Calculated properties

## tetragonal CuPt₈Cr₂Mg (P4/mmm, #123), (113) face
learned potential, on a structure that it relaxed and DFT didn't results
adsorption energy of O by a learned potential, on a structure that it relaxed and DFT didn't: 0.53 eV
adsorption energy of CO by a learned potential, on a structure that it relaxed and DFT didn't: -1.63 eV
adsorption energy of O less that of CO by a learned potential, on a structure that it relaxed and DFT didn't: 2.16 eV

## half-Heusler NiMnSb (F-43m, #216), (110) face
learned potential, on a structure that it relaxed and DFT didn't results
adsorption energy of O by a learned potential, on a structure that it relaxed and DFT didn't: -0.15 eV